Formula, System, Functional, Remark, Result
"Si-H scission by OH⁻ (aq., Si(OSiH3)3-H cluster for native Si oxide)", "3 extra explicit H2O, [etchant] = 1 M, associative pathway", ωB97M-V/SMD//B3LYP-D4, this method missed its lab check; the change with temperature is unreliable, "free energy of activation ΔG_act (80 °C, max. rise from reactants or any prior minimum) 57.0 kJ/mol; log₁₀(k_TST/s⁻¹) per bond (80 °C, [etchant] = 1 M) 4.4"
aqueous oxidation of the Ge-Ge bond of GeH(SiH3)2-GeH3 (a cluster model of SiGe) by HO2⁻, "stepwise oxidative pathway, 1 M etchant, 3 added explicit waters", ωB97M-V/SMD//B3LYP-D4, this method missed its lab check; the change with temperature is unreliable; ωB97M-V's barriers for Ge and SiGe are far above those from measured etch rates, "free energy of activation ΔG_act (80 °C, max. rise from reactants or any prior minimum) 123.9 kJ/mol; log₁₀(k_TST/s⁻¹) per bond (80 °C, [etchant] = 1 M) -5.5"
oxidative attack of H2O2 on the Ge–Si bond of the Ge(SiH3)2F–SiH3 cluster model of SiGe in water, "stepwise oxidative pathway, 1 M etchant, 3 added explicit waters", ωB97M-V/SMD//B3LYP-D4, this method missed its lab check; the change with temperature is unreliable; ωB97M-V's barriers for Ge and SiGe are far above those from measured etch rates, "free energy of activation ΔG_act (80 °C, max. rise from reactants or any prior minimum) 114.6 kJ/mol; log₁₀(k_TST/s⁻¹) per bond (80 °C, [etchant] = 1 M) -4.1"
breaking of the Si–O bond in the SiO2 model compound Si(OH)F2-OSiH3 by ethanoic acid under aqueous conditions, "3 extra explicit H2O, [etchant] = 1 M, associative pathway", ωB97M-V/SMD//B3LYP-D4, this method missed its lab check; the change with temperature is unreliable, "free energy of activation ΔG_act (80 °C, max. rise from reactants or any prior minimum) 82.6 kJ/mol; log₁₀(k_TST/s⁻¹) per bond (80 °C, [etchant] = 1 M) 0.6"
Si-Si bond-breaking attack of H2F3⁻(aq) on the SiH(SiH3)2-SiH3 cluster model of silicon, "3 extra explicit H2O, [etchant] = 1 M, associative pathway", ωB97M-V/SMD//B3LYP-D4, this method missed its lab check; the change with temperature is unreliable, "free energy of activation ΔG_act (80 °C, max. rise from reactants or any prior minimum) 121.1 kJ/mol; log₁₀(k_TST/s⁻¹) per bond (80 °C, [etchant] = 1 M) -5.0"
aqueous cleavage of the Si-O bond of Si(OCH3)2(CH2OC(O)(C(CH3)(=CH2)))-OCH3 by OH⁻, "3 extra explicit H2O, [etchant] = 1 M, associative pathway", ωB97M-V/SMD//B3LYP-D4, this method missed its lab check; the change with temperature is unreliable, "free energy of activation ΔG_act (80 °C, max. rise from reactants or any prior minimum) 65.5 kJ/mol; log₁₀(k_TST/s⁻¹) per bond (80 °C, [etchant] = 1 M) 3.2"
Si-F cleavage by H3PO4(aq) in Si(OH)3-F, "3 extra explicit H2O, [etchant] = 1 M, associative pathway", ωB97M-V/SMD//B3LYP-D4, this method missed its lab check; the change with temperature is unreliable, "free energy of activation ΔG_act (80 °C, max. rise from reactants or any prior minimum) 82.1 kJ/mol; log₁₀(k_TST/s⁻¹) per bond (80 °C, [etchant] = 1 M) 0.7; free energy of activation ΔG_act (160 °C, max. rise from reactants or any prior minimum) 100.6 kJ/mol; log₁₀(k_TST/s⁻¹) per bond (160 °C, [etchant] = 1 M) 0.8"
oxidation of SiH(GeH3)(OH)–GeH3 (SiGe model cluster) at the Si–Ge bond by CH3COOOH(aq), "stepwise oxidative pathway, 1 M etchant, 3 added explicit waters", ωB97M-V/SMD//B3LYP-D4, this method missed its lab check; the change with temperature is unreliable; ωB97M-V's barriers for Ge and SiGe are far above those from measured etch rates, "free energy of activation ΔG_act (80 °C, max. rise from reactants or any prior minimum) 87.4 kJ/mol; log₁₀(k_TST/s⁻¹) per bond (80 °C, [etchant] = 1 M) -0.1"
aqueous cleavage of the Ge-H bond of GeH(GeH3)2-H (a cluster model of germanium) by water (helped by HF), "reactants plus 3 explicit H2O, etchant conc. 1 M, direct non-adduct route", ωB97M-V/SMD//B3LYP-D4, this method missed its lab check; the change with temperature is unreliable; ωB97M-V's barriers for Ge and SiGe are far above those from measured etch rates, "free energy of activation ΔG_act (80 °C, max. rise from reactants or any prior minimum) 162.7 kJ/mol; log₁₀(k_TST/s⁻¹) per bond (80 °C, [etchant] = 1 M) -11.2"
the aqueous cleavage of the Si-Ge bond of SiH2(OH)-Ge(SiH3)3 (a cluster model of SiGe) by F⁻, "3 further explicit waters, etchant at 1 mol/L, associative path", ωB97M-V/SMD//B3LYP-D4, this method missed its lab check; the change with temperature is unreliable; ωB97M-V's barriers for Ge and SiGe are far above those from measured etch rates, "free energy of activation ΔG_act (80 °C, max. rise from reactants or any prior minimum) 54.9 kJ/mol; log₁₀(k_TST/s⁻¹) per bond (80 °C, [etchant] = 1 M) 4.7"
aqueous etch step in which acid hydrolysis with H3O⁺ breaks the Si-N bond of Si(OH)2-NH in silicon nitride modeled as the ring cluster Si(OH)2NH(SiH2NH), "3 extra explicit H2O, [etchant] = 1 M, associative pathway", ωB97M-V/SMD//B3LYP-D4, this method missed its lab check; the change with temperature is unreliable; ωB97M-V's Si-N barriers are far below those from measured etch rates, "free energy of activation ΔG_act (80 °C, max. rise from reactants or any prior minimum) 15.1 kJ/mol; log₁₀(k_TST/s⁻¹) per bond (80 °C, [etchant] = 1 M) 10.6; free energy of activation ΔG_act (160 °C, max. rise from reactants or any prior minimum) 28.7 kJ/mol; log₁₀(k_TST/s⁻¹) per bond (160 °C, [etchant] = 1 M) 9.5"
aqueous-phase scission of the germanium–oxygen bond in GeH2(SiH3)-OH (a molecular model for SiGe) by H2O2 (whose oxygen–oxygen bond stays intact), "3 extra explicit H2O, [etchant] = 1 M, associative pathway", ωB97M-V/SMD//B3LYP-D4, this method missed its lab check; the change with temperature is unreliable, "free energy of activation ΔG_act (80 °C, max. rise from reactants or any prior minimum) 104.7 kJ/mol; log₁₀(k_TST/s⁻¹) per bond (80 °C, [etchant] = 1 M) -2.6"
water attack on cluster-modeled GaSb (Ga(OH)2(H2O)-SbH2) with Ga-Sb bond rupture in aqueous solution, "3 extra explicit H2O, pure water, hydrolysis reaction", ωB97M-V/SMD//B3LYP-D4, "this method missed its lab check; the change with temperature is unreliable; the metal has fewer neighbors than in many solids, so may react far more easily than its film; the metal may hold too few waters; ωB97M-V's barriers on metals are below measured ones", "free energy of activation ΔG_act (80 °C, max. rise from reactants or any prior minimum) 110.9 kJ/mol; common logarithm of the transition-state theory (TST) rate per bond per second in pure water at 80 °C -3.5; free energy of activation ΔG_act (160 °C, max. rise from reactants or any prior minimum) 125.9 kJ/mol; common logarithm of the transition-state theory (TST) rate per bond per second in pure water at 160 °C -2.2"
"aqueous cleavage of the Ge-Si bond of GeH-Si at a corner of a ten-atom cage cut from silicon and capped with H, as on a (111) face, with Si elsewhere (a cluster model of SiGe) by OH⁻", "reactants plus 3 explicit H2O, etchant conc. 1 M, direct non-adduct route", ωB97M-V/SMD//B3LYP-D4, this method missed its lab check; the change with temperature is unreliable; ωB97M-V's barriers for Ge and SiGe are far above those from measured etch rates, "free energy of activation ΔG_act (80 °C, max. rise from reactants or any prior minimum) 138.4 kJ/mol; log₁₀(k_TST/s⁻¹) per bond (80 °C, [etchant] = 1 M) -7.6"
Zr–O bond cleavage by F⁻ in the zirconium silicate cluster model Zr(OH)3-OSi(OH)3 in aqueous solution, "with 3 extra explicit water molecules and 1 M etchant, route where the new group first attaches to the metal", ωB97M-V/SMD//B3LYP-D4, "this method missed its lab check; the change with temperature is unreliable; the metal has fewer neighbors than in many solids, so may react far more easily than its film; the metal may hold too few waters; ωB97M-V's barriers on metals are below measured ones; forms with a further bridge, which can be much lower, were left out", "free energy of activation ΔG_act (80 °C, max. rise from reactants or any prior minimum) 51.5 kJ/mol; log₁₀(k_TST/s⁻¹) per bond (80 °C, [etchant] = 1 M) 5.3"
the aqueous cleavage of the Si-Br bond of Si(SiH3)3-Br (a cluster model of silicon after a halogen's etch) by HF, "3 further explicit waters, etchant at 1 mol/L, associative path", ωB97M-V/SMD//B3LYP-D4, "this method missed its lab check; the change with temperature is unreliable; rough, as its top isn't a saddle", "free energy of activation ΔG_act (80 °C, max. rise from reactants or any prior minimum) 46.3 kJ/mol; log₁₀(k_TST/s⁻¹) per bond (80 °C, [etchant] = 1 M) 6.0"
the aqueous cleavage of the Si-C bond of Si(OH)3-CH(SiH3)2 (a cluster model of SiC or SiCO) by acid hydrolysis with H3O⁺, "3 further explicit waters, etchant at 1 mol/L, dissociative path", ωB97M-V/SMD//B3LYP-D4, "this method missed its lab check; the change with temperature is unreliable; probably too high, as the hydronium must stay beside the bond", "free energy of activation ΔG_act (80 °C, max. rise from reactants or any prior minimum) 190.0 kJ/mol; log₁₀(k_TST/s⁻¹) per bond (80 °C, [etchant] = 1 M) -15.2; free energy of activation ΔG_act (160 °C, max. rise from reactants or any prior minimum) 207.0 kJ/mol; log₁₀(k_TST/s⁻¹) per bond (160 °C, [etchant] = 1 M) -12.0"
aqueous-phase Si–O bond scission in the SiO2 cluster model Si(OSiH3)F2-OSiH3 by HF in the presence of H3PO4, "3 more waters included explicitly, 1 mol dm⁻³ etchant with its components already associated, proceeds associatively", ωB97M-V/SMD//B3LYP-D4, this method missed its lab check; the change with temperature is unreliable, "free energy of activation ΔG_act (80 °C, max. rise from reactants or any prior minimum) 65.4 kJ/mol; per-bond log10 TST rate (rate in s⁻¹) for 1 M preassociated etchant at T = 80 °C 3.2; free energy of activation ΔG_act (160 °C, max. rise from reactants or any prior minimum) 82.9 kJ/mol; per-bond log10 TST rate (rate in s⁻¹) for 1 M preassociated etchant at T = 160 °C 3.0"
the aqueous cleavage of the Si-O bond of SiF3-OSi(OH)F2 (a cluster model of SiO2) by OH⁻, "3 further explicit waters, etchant at 1 mol/L, associative path", ωB97M-V/SMD//B3LYP-D4, this method missed its lab check; the change with temperature is unreliable, "free energy of activation ΔG_act (80 °C, max. rise from reactants or any prior minimum) 63.4 kJ/mol; log₁₀(k_TST/s⁻¹) per bond (80 °C, [etchant] = 1 M) 3.5"
water attack on cluster-modeled SiO2 (Si(OH)3-OSiH3) with Si-O bond rupture in aqueous solution, "+4 explicit H2O, pure H2O, associative", ωB97M-V/SMD//B3LYP-D4, this method missed its lab check; the change with temperature is unreliable, "free energy of activation ΔG_act (80 °C, max. rise from reactants or any prior minimum) 97.5 kJ/mol; common logarithm of the transition-state theory (TST) rate per bond per second in pure water at 80 °C -1.6; free energy of activation ΔG_act (160 °C, max. rise from reactants or any prior minimum) 115.4 kJ/mol; common logarithm of the transition-state theory (TST) rate per bond per second in pure water at 160 °C -1.0"
"aqueous reaction Si(NHSiH3)3-NH2 + HF + H3O⁺ (Si–N cleavage, silicon nitride cluster model)", "3 more waters included explicitly, 1 mol dm⁻³ etchant with its components already associated, proceeds associatively", ωB97M-V/SMD//B3LYP-D4, this method missed its lab check; the change with temperature is unreliable; ωB97M-V's Si-N barriers are far below those from measured etch rates, "free energy of activation ΔG_act (80 °C, max. rise from reactants or any prior minimum) 39.3 kJ/mol; per-bond log10 TST rate (rate in s⁻¹) for 1 M preassociated etchant at T = 80 °C 7.0"
aqueous cleavage of the Si-O bond of Si(CH3)2-O in the ring Si(CH3)2O(SiH2O)2 (a cluster model of a low-k organosilicate) by HF, "3 extra explicit H2O, [etchant] = 1 M, associative pathway", ωB97M-V/SMD//B3LYP-D4, this method missed its lab check; the change with temperature is unreliable, "free energy of activation ΔG_act (80 °C, max. rise from reactants or any prior minimum) 101.3 kJ/mol; log₁₀(k_TST/s⁻¹) per bond (80 °C, [etchant] = 1 M) -2.1"
wet-etch step in which H3PO4(aq) and H3O⁺(aq) together cleave the B-O bond of B(OH)2-OSi(OH)3 (model cluster for borosilicate glass), "3 more waters included explicitly, 1 mol dm⁻³ etchant with its components already associated, proceeds associatively", ωB97M-V/SMD//B3LYP-D4, this method missed its lab check; the change with temperature is unreliable, "free energy of activation ΔG_act (80 °C, max. rise from reactants or any prior minimum) 66.6 kJ/mol; per-bond log10 TST rate (rate in s⁻¹) for 1 M preassociated etchant at T = 80 °C 3.0; free energy of activation ΔG_act (160 °C, max. rise from reactants or any prior minimum) 83.4 kJ/mol; per-bond log10 TST rate (rate in s⁻¹) for 1 M preassociated etchant at T = 160 °C 2.9"
oxidation of the Ge–Si bond in the SiGe cluster model Ge(SiH3)(OH)2-SiH3 by ClO⁻ in water, "stepwise oxidative pathway, 1 M etchant, 3 added explicit waters", ωB97M-V/SMD//B3LYP-D4, this method missed its lab check; the change with temperature is unreliable; ωB97M-V's barriers for Ge and SiGe are far above those from measured etch rates, "free energy of activation ΔG_act (80 °C, max. rise from reactants or any prior minimum) 53.3 kJ/mol; log₁₀(k_TST/s⁻¹) per bond (80 °C, [etchant] = 1 M) 5.0"
"etch reaction of Ge(GeH3)(OH)2-GeH3 with NH4⁺/HF2⁻ (germanium cluster model, Ge-Ge bond breaking, aqueous)", "microsolvated by 3 additional H2O, c(preassociated etchant) = 1 mol/L, direct path without an adduct", ωB97M-V/SMD//B3LYP-D4, this method missed its lab check; the change with temperature is unreliable; ωB97M-V's barriers for Ge and SiGe are far above those from measured etch rates, "free energy of activation ΔG_act (80 °C, max. rise from reactants or any prior minimum) 137.0 kJ/mol; per-bond log10 TST rate (rate in s⁻¹) for 1 M preassociated etchant at T = 80 °C -7.4"
wet-etch step in which aqueous HF2⁻ breaks the Si-O bond of the SiO2 cluster model Si(OH)3-OSi(OH)3, "no further explicit waters, etchant at 1 mol/L, associative path", ωB97M-V/SMD//B3LYP-D4, "this method missed its lab check; the change with temperature is unreliable; with so few waters the separated reactants lie too high, so the etchant seems too reactive", "free energy of activation ΔG_act (80 °C, max. rise from reactants or any prior minimum) 44.2 kJ/mol; log₁₀(k_TST/s⁻¹) per bond (80 °C, [etchant] = 1 M) 6.3"
aqueous oxidation of the Si-Si bond of Si(AsH2)(SiH3)(OH)-SiH3 (a cluster model of silicon with arsenic) by peracetic acid, "stepwise oxidative pathway, 1 M etchant, 3 added explicit waters", ωB97M-V/SMD//B3LYP-D4, this method missed its lab check; the change with temperature is unreliable, "free energy of activation ΔG_act (80 °C, max. rise from reactants or any prior minimum) 98.4 kJ/mol; log₁₀(k_TST/s⁻¹) per bond (80 °C, [etchant] = 1 M) -1.7"
aqueous cleavage of the Si-O bond of Si(OSiH3)2(SiH3)-OSiH3 (a cluster model of silicon's native oxide) by OH⁻, "3 extra explicit H2O, [etchant] = 1 M, associative pathway", ωB97M-V/SMD//B3LYP-D4, this method missed its lab check; the change with temperature is unreliable, "free energy of activation ΔG_act (80 °C, max. rise from reactants or any prior minimum) 53.5 kJ/mol; log₁₀(k_TST/s⁻¹) per bond (80 °C, [etchant] = 1 M) 5.0"
Si–H oxidation reaction of Si(OH)3-H with the HO2⁻ ion in aqueous solution, "stepwise oxidative pathway, 1 M etchant, 3 added explicit waters", ωB97M-V/SMD//B3LYP-D4, "this method missed its lab check; the change with temperature is unreliable; probably too high, as this functional overestimates saddles with a long O-O bond", "free energy of activation ΔG_act (80 °C, max. rise from reactants or any prior minimum) 66.0 kJ/mol; log₁₀(k_TST/s⁻¹) per bond (80 °C, [etchant] = 1 M) 3.1"
Si–Si bond cleavage by HF in water at the (100)-like SiH(OH)-Si edge site of the H-terminated Si10 cage cluster, "3 extra explicit H2O, [etchant] = 1 M, associative pathway", ωB97M-V/SMD//B3LYP-D4, this method missed its lab check; the change with temperature is unreliable, "free energy of activation ΔG_act (80 °C, max. rise from reactants or any prior minimum) 76.9 kJ/mol; log₁₀(k_TST/s⁻¹) per bond (80 °C, [etchant] = 1 M) 1.5"
peracetic acid oxidation of the Ge–Ge bond of the Ge model cluster Ge(GeH3)(OH)2–GeH3 in water, "stepwise oxidative pathway, 1 M etchant, 3 added explicit waters", ωB97M-V/SMD//B3LYP-D4, this method missed its lab check; the change with temperature is unreliable; ωB97M-V's barriers for Ge and SiGe are far above those from measured etch rates, "free energy of activation ΔG_act (80 °C, max. rise from reactants or any prior minimum) 128.1 kJ/mol; log₁₀(k_TST/s⁻¹) per bond (80 °C, [etchant] = 1 M) -6.1"
Ge–H bond-breaking reaction between the HF2⁻ anion and the Ge model cluster GeH(GeH3)2-H with water as solvent, "reactants plus 3 explicit H2O, etchant conc. 1 M, direct non-adduct route", ωB97M-V/SMD//B3LYP-D4, this method missed its lab check; the change with temperature is unreliable; ωB97M-V's barriers for Ge and SiGe are far above those from measured etch rates, "free energy of activation ΔG_act (80 °C, max. rise from reactants or any prior minimum) 142.9 kJ/mol; log₁₀(k_TST/s⁻¹) per bond (80 °C, [etchant] = 1 M) -8.3"